First-principles data

| crystal | system | method | remark | Hirshfeld moment of Sb [μB] | net spin moment [μB] |
|---|---|---|---|---|---|
| one Sb atom on a perfect, vacancy-free 1T-ZrS2 ML sheet (freestanding) | in its adsorbed configuration | r²SCAN+rVV10 | the spin state depends on the k-mesh | 0.01 | 1 |
| one Sb atom on a perfect, vacancy-free 1T-SnS2 ML sheet (freestanding) | in its adsorbed configuration | r²SCAN+rVV10 | the spin state depends on the k-mesh | 0.47 | 1 |